{"compound": "amorphous In₂O₃", "system": "In atom (bonded to 5 O at 2.05 to 2.21 Å), no defects, quench #1", "method": "LAK on r²SCAN geometries", "remark": "such values missed their lab check, which had only other elements; a learned potential made the glass; the sign means little, as η is near 1", "C_Q (e²qQ/h) of ¹¹⁵In [MHz]": 156}
{"compound": "amorphous In-Zn-O with In:Zn = 1:2", "system": "In atom (bonded to 5 O; to 6 O without the defect; 2.84 Å from the defect) at an O vacancy (charge +2; the missing O was bonded to 4 In; nearest metals In at 2.1 Å, In at 2.2 Å, In at 2.4 Å, In at 2.8 Å and Zn at 3.0 Å)", "method": "DFT (r2SCAN)", "remark": "such values missed their lab check, which had only other elements; a learned potential made the glass; includes a lasting rearrangement of the glass", "C_Q (e²qQ/h) of ¹¹⁵In [MHz]": 169, "quadrupole asymmetry parameter η": 0.37}